DFT results

Within r2SCAN+U, Li3FeSiO5 (space group Pna21) is found to have a mean Bader basin volume (Li) of 3.1 Å³, a mean Bader basin volume (Fe) of 9.2 Å³, a mean Bader basin volume (Si) of 2.8 Å³ and a mean Bader basin volume (O) of 16.3 Å³.

Ga<sub>2</sub>CuPtCa (space group P4/nmm) was studied in DFT-r2SCAN, where its mean Bader basin volume (Ca) equals 13.8 Å³, its mean Bader basin volume (Pt) equals 27.6 Å³, its mean Bader basin volume (Cu) equals 17.3 Å³ and its mean Bader basin volume (Ga) equals 16.3 Å³.

Within DFT-r2SCAN, SnAg<sub>2</sub>Sc<sub>3</sub> (space group Cmmm) is found to have a mean Bader basin volume (Sc) of 12.5 Å³, a mean Bader basin volume (Ag) of 27.7 Å³ and a mean Bader basin volume (Sn) of 32.4 Å³.

Within DFT-r2SCAN, Au<sub>5</sub>Mg<sub>2</sub> (space group C2/c) is found to have a mean Bader basin volume (Mg) of 5.6 Å³ and a mean Bader basin volume (Au) of 22.2 Å³.